Calculated properties

[DD-PBE0 on HSE06 geometries] wurtzite AlN (P63mc), Ca on Al's site next to Ge on Al's site, charge -1, spin 1/2, about C1 symmetry, nucleus: Ca with 5 N at 2.19 to 2.96 Å, part of the defect, 3.28 Å from the atom with the most spin (remark: this charge is never the stable one): quadrupole coupling eQVzz/h of ⁴³Ca = -1.22 MHz, net spin on the atom (in its Voronoi cell) = 0.001 electrons
[DD-PBE0 on HSE06 geometries] α-Al2O3, Ca substitutional on Al, charge +2, spin 3/2, about C3 symmetry, nucleus: Ca with 6 O at 2.16 to 2.27 Å, part of the defect, 4.12 Å from the atom with the most spin (remark: the ground state is unsure): quadrupole coupling eQVzz/h of ⁴³Ca = -1.36 MHz, net spin on the atom (in its Voronoi cell) = 0.040 electrons